Computed values

- the gas-phase reaction Hf(CH3)2Cp2 + SiH(OSiH3)3 → HfH(CH3)2Cp + Si(OSiH3)3(cyclo[CHCHCHCHCH]), second reactant: a molecular model of a hydride; surface modeled: silica: transition-state theory with Eckart tunneling on r2SCAN-D4//ωB97X-D3(BJ) (remark: not checked against measurements; another of the model's groups binds in the highest saddle, which may lie too low) log10(k_∞/cm³ molecule⁻¹ s⁻¹) at 100 °C -40.0, log10(k_∞/cm³ molecule⁻¹ s⁻¹) at 200 °C -35.2, log10(k_∞/cm³ molecule⁻¹ s⁻¹) at 300 °C -32.0, log10(k_∞/cm³ molecule⁻¹ s⁻¹) at 400 °C -29.7